Calculated properties

ScSeCl (space group Pmmn); EV93; average electron effective mass: 1.55 m_0
Cs2BaCd2Se4 (space group C2/m); DFT (PBEsol); average electron effective mass: 0.22 m_0
Ga5NP4 (space group Imm2); DFT (r2SCAN); average electron effective mass: 0.13 m_0
ordered Ga0.75Al0.25As (space group Fmm2); hybrid DFT (HSE06); average electron effective mass: 0.08 m_0
Ag2 Ba1 S2 Se1 Sn1 Te1 (space group P1); DFT (r2SCAN) (remark: doubtful); average electron effective mass: 0.29 m_0
ordered TlOCl0.5Br0.5 (space group Pmm2), sheet, layer count 2; MS1; average electron effective mass: 0.31 m_0
Nb1 O8 V1 Y2 (space group I-4m2); TASK; average electron effective mass: 1.74 m_0
ordered Ga2Si0.5Ge0.5Se (space group I-4); M06-SX; average electron effective mass: 0.08 m_0
ordered Cs2Zn0.5Cd0.5SbH (space group Pm); DFT-LDA (remark: doubtful); average electron effective mass: 0.49 m_0
Ag2 Mg1 S4 Si1 (space group I-42m); mTASK; average electron effective mass: 0.32 m_0
Al1 La1 O8 Ta2 (space group P2); DFT (PBEsol) (remark: doubtful); average electron effective mass: 3.09 m_0
tristrontium diarsenide (space group Immm); r²SCAN+SOC; average electron effective mass: 0.19 m_0